Formula & Case & Functional & Remark & Result \\
\hline
α-cristobalite SiO2(101) with 4.9 single silanols per nm² & N atom (in C6H17N3Zr; bonded to 2 C and Zr; N-C 1.44 to 1.45 Å, N-Zr 2.04 Å; one of 2 alike) of the adsorbed product of the step O-Zr(NMe2)3* + H → O-Zr(NMe2)2(NMeCH2)* + H2 (earlier: Zr(NMe2)4 binds at O-H and loses NMe2 as HNMe2), coverage 0.61 per nm² & r²SCAN ΔSCF on r²SCAN+rVV10 geometries & its lab check passed, but had no case like this; the product may have lower forms & binding energy E_b of the nitrogen 1s level with respect to the vacuum level of the surface without adsorbates (calibrated to one measured line) 403.10 eV \\
OH- and NH-covered beta-phase Si₃N₄(0001) (6.0 and 6.0 per nm², respectively) & N atom (in C16H40N4Ta, which has no bond to the surface; bonded to H, 2 C and Ta; donating an H bond to O) of reacted Ta(NtBu)(NEt2)3 (turned into C16H40N4Ta (with H from the slab, with no bond to the surface)), coverage 0.67 per nm² & r²SCAN ΔSCF on r²SCAN+rVV10 geometries & its lab check passed, but had no case like this; the surface is metastable, as it has a lower form; other products may be lower & binding energy E_b of the nitrogen 1s level with respect to the vacuum level of the surface without adsorbates (calibrated to one measured line) 405.25 eV; N 1s chemical shift referenced to the substrate's own N 1s line 2.43 eV; N 1s core-level shift excluding final-state screening, relative to the same line of the substrate 2.00 eV; N 1s core-level shift from the substrate line (final-state part only) 0.43 eV \\
clean m-HfO₂(1̄11) & N atom (in C6H18N3Zr; bonded to 2 C and Zr, and to Hf of the surface; one of 2 alike) of the adsorbed product of the step Zr(NMe2)4 → Zr(NMe2)3* + NMe2*, coverage 0.76 per nm² & HSE06 ΔSCF on r²SCAN+rVV10 geometries & its lab check passed, but had no case like this; the product may have lower forms & binding energy E_b of the nitrogen 1s level with respect to the vacuum level of the surface without adsorbates (calibrated to one measured line) 403.38 eV \\
GaN(101̄0) with coadsorbed NH₂ and H, one on each first-layer Ga and N atom, respectively & surface N atom (bonded to 3 H and Ga; donating an H bond to F, donating an H bond to N; 0.1 Å above the adsorbate-free surface's top heavy atom) beside reacted HF (split into F (with no bond to the surface) and H (on N)), coverage 1.01 per nm² & PBEsol ΔSCF on r²SCAN+rVV10 geometries & its lab check passed, but had no case like this; other products may be lower & binding energy E_b of the nitrogen 1s level with respect to the vacuum level of the surface without adsorbates (calibrated to one measured line) 403.77 eV; N 1s chemical shift referenced to the substrate's own N 1s line 2.54 eV \\